Simulation summary

We ran DFT-r2SCAN on ZrCu4Ge2 (P42/mnm) and found that its electron occupation of the 4p subshell per germanium atom is 3.5 and its occupied Ge 4p band centre relative to E$_{F}$ is -3.82 eV.